Simulation summary

r2SCAN and r2SCAN+rVV10 run on BiSbTe3 (space group P21/m) finished: highest infrared-active longitudinal optical mode frequency = 171 1/cm